Calculated properties

Formula & Space group & Functional & Result \\
\hline
C13H10N2O4 & P2_1 & r²SCAN+rVV10 & shortest H–N bond length 1.02 Å; shortest C–H bond length 1.08 Å; shortest C–O bond length 1.22 Å; shortest O–N bond length 1.23 Å; shortest C–C bond length 1.38 Å \\
VPt8Zn2 & C2/m & r2SCAN & shortest Pt–Zn bond length 2.66 Å; shortest V–Pt bond length 2.70 Å; shortest Pt–Pt bond length 2.72 Å \\
La4Sc & I4/mmm & r2SCAN & shortest La–Sc bond length 3.57 Å; shortest La–La bond length 3.71 Å \\
RbTiO(PO4) & Pna21 & r2SCAN & shortest P–O bond length 1.53 Å; shortest Ti–O bond length 1.76 Å; shortest Rb–O bond length 2.77 Å \\
RbTi2Cl8 & P-1 & r²SCAN+U+rVV10 & shortest Ti–Cl bond length 2.22 Å; shortest Rb–Cl bond length 3.52 Å \\
Ni3Ti(PO4)4 & Pm & r²SCAN+U & shortest P–O bond length 1.50 Å; shortest Ni–O bond length 1.89 Å; shortest Ti–O bond length 1.89 Å \\
Sr2Rh4ZnSb3 & P-4m2 & r2SCAN & shortest Rh–Sb bond length 2.59 Å; shortest Rh–Zn bond length 2.59 Å; shortest Sr–Rh bond length 3.40 Å \\
CaLa5Se8 & I-4 & r²SCAN+rVV10 & shortest Ca–Se bond length 2.99 Å; shortest La–Se bond length 3.03 Å \\
Ti3FePd12 & P-6m2 & r2SCAN & shortest Pd–Pd bond length 2.74 Å; shortest Ti–Pd bond length 2.74 Å; shortest Fe–Pd bond length 2.75 Å \\
CaRh4P3 & P4/mmm & r2SCAN & shortest Rh–P bond length 2.34 Å; shortest Ca–P bond length 3.04 Å \\
Rb3CeSc2S6 & C2/m & r²SCAN+rVV10 & shortest Sc–S bond length 2.64 Å; shortest Ce–S bond length 2.83 Å; shortest Rb–S bond length 3.19 Å \\
Pt3Zn2Al & P-3m1 & r2SCAN & shortest Pt–Al bond length 2.62 Å; shortest Pt–Zn bond length 2.62 Å \\
Ba2Pd7Al12 & P-6 & r2SCAN & shortest Pd–Al bond length 2.50 Å; shortest Ba–Al bond length 3.30 Å; shortest Ba–Pd bond length 3.34 Å \\
K3Pm2SmTe6 & C2/m & r²SCAN+rVV10 & shortest Sm–Te bond length 3.15 Å; shortest Pm–Te bond length 3.16 Å; shortest K–Te bond length 3.48 Å \\
Y3NiIn3Sn2 & P-62m & r2SCAN & shortest Ni–In bond length 2.78 Å; shortest Y–Ni bond length 2.91 Å; shortest In–Sn bond length 2.99 Å \\
Zr2GaSb3 & P-4m2 & r2SCAN & shortest Ga–Sb bond length 2.78 Å; shortest Zr–Sb bond length 2.99 Å \\